a near-interface hydrogen interstitial in a-HfO$_2$/ML-WS$_2$ (0.4 Å into the monolayer WS2 from interface 2, bonded to 1 O at charge +1, bonded to 1 Hf at charge -1) was studied in HSE06+D3(BJ) (remark: one site in one model; a metastable level; this method missed its lab check; includes rebonding), where its vertical level above valence band of monolayer WS2 (charge 0 to -1) equals 1.72 eV, its lattice relaxation energy following the vertical 0 → -1 transition equals 0.80 eV, its vertical level above valence band of monolayer WS2 (charge -1 to 0) equals 0.03 eV, its lattice relaxation energy following the vertical -1 → 0 transition equals 0.89 eV and its configuration-coordinate difference ΔQ between the 0 and -1 charge states equals 28.6 amu^½ Å.